Formula & System & Theory & Result \\
\hline
gas-phase ligand exchange Ta((CH3)3CN)(N(CH3)2)3 + SiH(CH3)3 → TaH((CH3)3CN)(N(CH3)2)2 + Si(CH3)3(N(CH3)2) & - & ωB97X-D3(BJ) & d(Ta-N) for the reacting bond of reactant 1 2.00 Å; Mayer bond order in reactant 1 of the Ta–N bond involved in the reaction 1.06; Hirshfeld atomic charge on tantalum in reactant 1 0.67 e; R_Si–H (reacting bond in reactant 2) 1.49 Å; Mayer bond index for the Si-H bond that reacts in the second reactant 0.94; Hirshfeld charge of the silicon atom in the second reactant 0.36 e \\
reactant complex of the gas-phase ligand exchange Ta((CH3)3CN)(N(CH3)2)3 + Al(CH3)2Cl → Ta((CH3)3CN)(N(CH3)2)2Cl + Al(N(CH3)2)(CH3)2 & multiplicity: singlet & ωB97X-D3(BJ) & interatomic distance R(Ta-N) for the bond cleaved during the reaction 1.98 Å; Ta-N MBO (bond broken on reaction) 1.20; interatomic distance R(Al-Cl) for the bond cleaved during the reaction 2.28 Å; Al-Cl MBO (bond broken on reaction) 0.65; distance between the Ta and Cl atoms that become bonded in the reaction 2.67 Å; Ta-Cl MBO (bond formed on reaction) 0.45 \\